First-principles data

According to r2SCAN on r2SCAN+rVV10 geometries, an O atom (bonded to H and C, and to W of the surface) of intact adsorbed MeOH on W(110) (clean surface) (coverage 0.88 per nm²) has an atoms-in-molecules (AIM) charge on O in the ground state of -1.26 e, a net Bader charge of the core-ionized oxygen atom, core-hole charge included of -1.16 e and a change in adsorbate Bader electron population from the ground state to the core-hole state (overestimates electron transfer) of 0.48.
According to r2SCAN+rVV10//rev-vdW-DF2, the reaction Hacac* → acac* + H* on Sc/Si-terminated ScSi(010) (axes c < a < b) (Hacac: acetylacetone (enol), acac: acetylacetonate) (remark: not checked against measurements; the program warned about an electronic state) has a reaction energy with each species adsorbed separately of -0.79 eV.
According to r2SCAN+rVV10, a wurtzite-type Al0.67Sc0.33N(0001) capacitor with Nb-terminated NbN(111) electrodes at zero bias (8 cation planes thick, ordered alloy with zigzag chains of the rarer cation, rock-salt NbN strained to fit the film, abrupt single-domain model, at the interface that the polarization points toward) (remark: not checked against measurements; the electrode is strained by up to 5.0%) has a density of atomic contacts across the interface between film-side N and electrode-side Nb of 7.2 per nm², a length of the shortest contact between nitrogen in the film and niobium in the electrode of 2.48 Å, an average N(film)–Nb(electrode) contact distance of 2.54 Å, a density of atomic contacts across the interface between film-side Al and electrode-side Nb of 21.7 per nm², a length of the shortest contact between aluminum in the film and niobium in the electrode of 2.79 Å and an average Al(film)–Nb(electrode) contact distance of 2.88 Å.
According to r2SCAN on HSE06 geometries, a vacancy on the silicon sublattice in zircon-type HfSiO4 (charge -2, spin 1, about C2 symmetry, nucleus: O with 2 Hf at 2.05 to 2.13 Å and 1 O at 2.22 Å, with the most spin, mean of 2 alike) (remark: this charge is never the stable one) has a ¹⁷O quadrupolar coupling constant C_Q of -13.9 MHz and a site spin magnetisation (Voronoi-cell integration) of 0.834 electrons.
At the HSE06 on r2SCAN geometries level, an O atom (bonded to 2 In, 1 Ga and 1 Zn; 2.74 Å from the defect) at an O vacancy (charge 0; the missing O was bonded to 1 In, 1 Ga and 1 Zn; nearest metals Ga at 1.5 Å, Zn at 1.8 Å, In at 1.8 Å, In at 3.4 Å and Zn at 3.4 Å) in amorphous InGaZnO4 (cooled at 3 K/ps) (remark: such values missed their lab check; a learned potential made the glass) shows a C_Q (e²qQ/h) of ¹⁷O of 4.91 MHz.
According to RPBE//rev-vdW-DF2, the reaction cyclo[CH2CH2CHCHCH]* → CpH* + H* on Si-terminated MnP-type RhSi(011) (axes b < a < c) has an energy barrier for the surface reaction from the adsorbed initial state of 0.92 eV.
At the optB88-vdW//rev-vdW-DF2 level, MoO(HCl)(NH) adsorbed on Mo/N-terminated β-Mo2N(001) (remark: the same calculation in rev-vdW-DF2 missed its lab check; some starts fell apart, so it may be short-lived) shows a formation energy referenced to solid Mo and gas-phase HCl, NH3, H2O and H2 of -1.95 eV.
According to r2SCAN on HSE06 geometries, a vacancy on the gallium sublattice in gallium nitride (GaN) (charge -2, spin 1/2, about Cs symmetry, nucleus: Ga with 4 N at 1.94 to 1.96 Å, 4.74 Å from the atom with the most spin, mean of 2 alike) has a ⁶⁹Ga quadrupole coupling constant of 2.97 MHz and a site spin magnetisation (Voronoi-cell integration) of 0.003 electrons.
At the r²SCAN level, monoclinic (P21/c) Hf0.75Zr0.25O2 with Ba on 3.12% of the cation sites and compensating vacancies on 1.56% of the O sites (stress-free, one quasi-random Hf23Zr8BaO63 cell) (remark: not checked against measurements) shows a mean optical dielectric constant of 4.61.
According to r²SCAN, titanium on the aluminum site in aluminum nitride (AlN) (charge +1) has a Ti displacement from the ideal lattice site of 0.05 Å.
According to RPBE ΔSCF on r2SCAN+rVV10 geometries, an O atom (in H2O2; bonded to H and O; donating an H bond to O) of reacted O3 (split into H2O2 (with H2 from the slab, on Ru) and O (on Ru)) on Ru(0001) surface with a monolayer of hydrogen adsorbed at fcc hollow sites (coverage 0.99 per nm²) (remark: other products may be lower) has an O 1s core-level binding energy (CLBE, Fermi-level reference, aligned to one measured peak) of 531.68 eV.
At the r²SCAN level, an O atom (bonded to 1 Ga and 2 Zn; 3.70 Å from the defect) at an O vacancy (charge 0; the missing O was bonded to 1 In, 1 Ga and 2 Zn; nearest metals In at 1.5 Å, Zn at 2.2 Å, Zn at 2.3 Å, Ga at 2.7 Å and Zn at 3.5 Å) in amorphous indium gallium zinc oxide with an atomic ratio of In:Ga:Zn = 1:1:2 (remark: not checked against measurements; a learned potential made the glass; with the core hole its sign may differ) shows an initial-state O 1s core-level binding energy shift relative to the O average in the defect-free film of 0.29 eV and an initial-state O 1s core-level shift (CLS) from the same atom's binding energy in the pristine structure of 0.37 eV.